DFT results

Q: What does hybrid DFT (HSE06) give for a (010)-oriented orthorhombic In₄AuPdSr₂ surface (space group Amm2) (11.4 Å thick film)?
A: The calculated band gap Eg is 0.00 eV.

Q: What does DFT (r2SCAN) give for the (010) surface of LaYPd2In4 (space group Amm2) (6.8 Å film)?
A: The E_vac − EF is 3.84 eV.

Q: What does DFT (PBEsol) give for the (10-10) surface of YPtSn (space group P-62m) (12.9 Å film)?
A: The surface energy γ is 1.45 J/m2.

Task: estimate the DFT (r2SCAN) result for Ag substituting for Hf in cotunnite HfO2 (space group Pnma) (12.5% Ag).
Answer: a-axis length 5.611 Å, lattice parameter b 3.328 Å, length of lattice vector c 6.461 Å, mean dopant–neighbour distance over the 9 closest atoms 2.395 Å and per-atom volume change ΔV/V0 1.494 %

Q: What does BLYP give for a (100)-oriented tetragonal Cu₂La₄O surface (space group I4/mmm) (4.9 Å thick film)?
A: The E_vac − EF is 1.16 eV.

Task: estimate the HSE06+D3(BJ) result for orthorhombic TaTe₅ (space group Cmcm).
Answer: mean density of states in a window of roughly ±0.4 eV centred on EF 0.358 states/eV per atom

Q: What does hybrid DFT (HSE06) give for a neutral S monovacancy (V(S)) in tetragonal BiSO (space group I4/mmm) (periodic cell with 30 atoms)?
A: The calculated largest energy gap near the Fermi level is 1.350 eV and the calculated occupied-unoccupied gap is 1.350 eV.

Task: estimate the vdW-DF-cx result for Sn substituting for In in Ca8PtIn2 (space group P-1) (1 in 6) (remark: doubtful: it includes the strain energy of another functional's geometry).
Answer: substitutional energy -0.85 eV